Crystal; Symmetry; Functional; Volume [Å³ per atom]
SrLi₂As₂; P4/mmm, #123; r²SCAN+rVV10; 21.0